formula & system & method & remark & median energy of its other sites above the most stable [eV] \\
\hline
an extra Br atom in amorphous W2N & mean over cells & r2SCAN on a learned potential's geometries & a learned potential made the glass; too high, as those sites weren't relaxed in DFT & 4.52 \\